Formula, Symmetry, Case, Theory, Result
orthorhombic Ti5CN4, "Immm, orthorhombic", -, r2SCAN, highest phonon energy 85 meV
rhombohedral In3Te4, "R-3m, rhombohedral", "Te 3d core level, reference: NiTe2, in space group 164", r2SCAN, binding energy from the Fermi level 572.22 eV; binding energy shift -0.40 eV; initial state part of the shift -0.74 eV; screening part of the shift 0.34 eV
stannite copper zinc tin sulphide, -, electrons, HSE06+SOC, "highest power factor over relaxation time (with a coefficient of at least 100 microvolt per K, 300 K) 1.6 ×10¹⁰ W/(m K² s); highest power factor over relaxation time (with a coefficient of at least 100 microvolt per K, 600 K) 4.5 ×10¹⁰ W/(m K² s); highest power factor over relaxation time (with a coefficient of at least 100 microvolt per K, 900 K) 20 ×10¹⁰ W/(m K² s)"
tetragonal Sr4CaS5, "I4/mmm, tetragonal", electrons, HSE06+SOC, Seebeck coefficient at 300 K (doping 1e+18 per cm³) -497 μV/K; Seebeck coefficient at 300 K (doping 1e+19 per cm³) -301 μV/K; Seebeck coefficient at 300 K (doping 1e+20 per cm³) -120 μV/K; Seebeck coefficient at 300 K (doping 1e+21 per cm³) -29 μV/K
antifluorite Rb2O, Fm-3m, electrons, r²SCAN+SOC, Seebeck coefficient at 300 K (doping 1e+18 per cm³) -365 μV/K; Seebeck coefficient at 300 K (doping 1e+19 per cm³) -178 μV/K; Seebeck coefficient at 300 K (doping 1e+20 per cm³) -52 μV/K
ScGe2TaO8, I-4m2, -, r2SCAN, powder d 1.37 pm/V; largest d with pump and harmonic polarised alike 1.87 pm/V; Miller ratio 0.036 pm/V
orthorhombic YPd2Si, "Pnma, orthorhombic", -, r2SCAN, highest phonon energy 43 meV
rhombohedral boron subphosphide (B6P), "R-3m, rhombohedral", -, r2SCAN, Frohlich binding (hole) 3 meV; Frohlich binding (electron) 3 meV
trigonal Ba3HfZr2O9, "P-3m1, trigonal", -, r2SCAN, rms displacement along one axis at 298 K (Ba) 0.084 Å; rms displacement along one axis at 298 K (Hf) 0.053 Å; rms displacement along one axis at 298 K (Zr) 0.055 Å; rms displacement along one axis at 298 K (O) 0.100 Å
monoclinic CaGeSe2, "Pm, monoclinic", -, r²SCAN+rVV10 and r²SCAN, strongest Raman line 79 cm-1; strongest Raman line percent of area 54; strongest Raman line efficiency 94000 ×10⁻⁹ per cm per sr; total Raman efficiency 170000 ×10⁻⁹ per cm per sr; mean electronic permittivity 10.77
α-trilithium antimonide, -, at 300 K, r2SCAN, cubic forces at classical thermal displacements percent of harmonic 23; four phonon percent of heat carrying phonons scattering 13; tunnelling percent of conductivity 7
hexagonal cadmium monoxide (CdO), "P63/mmc, hexagonal", at 300 K, r2SCAN, lattice thermal conductivity within one 100 nm grain (a) 6.1 W/(m K); lattice thermal conductivity within one 100 nm grain (b) 6.1 W/(m K); lattice thermal conductivity within one 100 nm grain (c) 13 W/(m K)